We ran PET-OMAD-S+D3(BJ) (machine-learned potential) on ordered Cd0.5Mg0.25Zn0.25Te (No. 111) and found that its E_mix (ref. CdZnTe2 and CdMgTe2, both P-4m2) is 2.924 meV/atom.